Σ73 (661)[1-10] symmetric tilt grain boundary in fcc Al by DFT-r2SCAN -> radius of the largest interstitial hole, to the nearest nucleus 2.22 Å
3R-molybdenum(IV) sulfide (R3m), germanium replacing sulfur, on the 3a site with 3 Mo neighbours at a mean 2.40 Å by DFT-HSE06 -> zero phonon line (hole capture at charge -2) 0.86 eV, relaxation energy (hole capture at charge -2) 0.12 eV, mean phonon energy (hole capture at charge -2) 24 meV, lower bound on the Huang Rhys factor (hole capture at charge -2) 5.3, classical barrier to nonradiative capture (hole capture at charge -2) 1.09 eV, emission peak if radiative (hole capture at charge -2) 0.74 eV
Σ53 (6-41)[11-2] symmetric tilt grain boundary in CsCl-type RuAl by RPBE (remark: not checked against measurements) -> grain boundary energy 1.561 J/m²
a-InGaZnO (In:Ga:Zn = 4:2:3), Ga atom (neighbours O at 1.81, 1.83, 1.84 and 1.90 Å; nearest metal Zn at 3.05 Å), defect-free, quenched sample 1 by LAK ΔSCF on r²SCAN geometries (remark: not checked against measurements; a learned potential made the glass) -> core-level Ga 2p binding-energy shift (relative to its element's mean in the defect-free film) -0.34 eV
a-InGaZnO (In:Ga:Zn = 1:3:2), O atom (neighbours Ga at 1.85 Å (which has 4 O), Zn at 1.90 Å (4 O), Zn at 1.92 Å (4 O), In at 2.63 Å (4 O); 3.37 Å from the defect) at an O vacancy holding one H (charge -1; as H on metal; the missing O was bonded to 2 In and 1 Ga; nearest metals In at 1.4 Å, In at 1.8 Å, Ga at 2.3 Å, Zn at 3.4 Å and Zn at 3.4 Å) by HSE06 ΔSCF on r²SCAN geometries (remark: not checked against measurements; a learned potential made the glass; metals trap two of the electrons, and in HSE06 such forms are almost never as stable as charge +1; without the cell's charged background, about 0.2 eV higher per unit of positive charge) -> core-level O 1s binding-energy shift (relative to its element's mean in the defect-free film) -0.13 eV
a-InGaZnO<sub>4</sub> obtained at a quenching rate of 3 K ps⁻¹, O atom (bonded to 1 In, 1 Ga and 1 Zn; 3.63 Å from the defect) at an O vacancy holding one H (charge +1; as H on metal; the missing O was bonded to 1 In, 1 Ga and 1 Zn; nearest metals In at 1.7 Å, Ga at 2.1 Å, Zn at 2.2 Å, Zn at 2.8 Å and Ga at 3.0 Å) by HSE06 on r²SCAN geometries (remark: such values missed their lab check; a learned potential made the glass) -> quadrupole coupling C_Q of ¹⁷O 5.14 MHz
the reaction CH3OH* + F* → CH3O* + HF* on W(110) by harmonic transition-state theory on RPBE//rev-vdW-DF2 (remark: a lower minimum lies just before the saddle) -> log10 of the forward rate constant in s⁻¹ (200 °C, per site at unit coverages) 8.1, log10 of the forward rate constant in s⁻¹ (300 °C, per site at unit coverages) 9.0, log10 of the forward rate constant in s⁻¹ (400 °C, per site at unit coverages) 9.6
wurtzite AlN alloyed with Zn and Hf at 8.33% and 8.33% of the cation sites, respectively, (0001) film at 0% biaxial strain, one quasi-random Al40Zn4Hf4N48 cell, single domain by DFT-PBEsol (remark: not checked against measurements) -> piezoelectric constant e33 1.86 C/m², piezoelectric constant e31 -0.70 C/m², piezoelectric constant e15 -0.33 C/m², piezoelectric constant e31,f of a clamped film -1.42 C/m²
SiH<sub>2</sub>F<sub>2</sub>* → SiH<sub>2</sub>F* + F* step on the Si-terminated IrSi(011) slab (axes b < a < c) by RPBE//rev-vdW-DF2 (remark: the path may rise further; only an estimate, as no saddle converged; the reactant is unbound in this method, so this means little) -> activation barrier from the adsorbed reactant 0.80 eV
O vacancy in a stack of amorphous Al<sub>2</sub>O<sub>3</sub> sandwiched between Mo(110) electrodes, with an excess of 6.2 O per nm², 7.5 Å from the electrode's outer plane at interface 2, in the amorphous Al2O3, at a site bonded to 3 Al, 8.9×10¹³ per cm² by LAK (remark: one site in one model; includes a wider rearrangement of the stack; a lone defect's would differ; not checked against measurements) -> formation energy at the electrode's Fermi level (against O2 molecules) 6.81 eV, scavenging energy to move this site's O into the electrode (negative if favourable) (between the electrode's inner atoms) 5.79 eV, energy to move this site's O to the nearer interface (negative if favourable) 2.75 eV
H–Cu pair (neutral atoms, isolated), lowest electronic state found, relative to the separate atoms by scalar-relativistic MP2 (remark: not checked against measurements) -> interaction energy (0.6 Å apart) 30.54 eV, interaction energy (0.7 Å apart) 16.41 eV, interaction energy (0.8 Å apart) 8.311 eV, interaction energy (0.9 Å apart) 3.446 eV, interaction energy (1 Å apart) 0.507 eV, interaction energy (1.1 Å apart) -1.219 eV
a free-standing (112) film of 8 cation layers cut from tetragonal (P42/nmc) HfO2, indexed on a 3.6 × 3.6 × 5.2 Å cell, with 4 H2O taken up on each face per 36 Å² cell by r²SCAN+rVV10 (remark: not checked against measurements) -> energy of the crystal that it was cut from relative to the bulk monoclinic (P21/c) phase 127.8 meV per cation